V,N-codoped polar orthorhombic ZrO2 (Pca2₁) with V on 6.25% of cation sites and N on 3.12% of anion sites (σ = 0, Zr30V2O62N2 SQS (one configuration), monodomain, direction 1 = longest axis, direction 3 = +P defined from the fluorite structure) was studied in r2SCAN meta-GGA (remark: not checked against measurements), where its piezoelectric tensor component d31 equals -7.8 pm/V, its piezoelectric tensor component d32 equals -2.9 pm/V, its piezoelectric tensor component d15 equals -7.5 pm/V and its piezoelectric tensor component d24 equals 9.6 pm/V.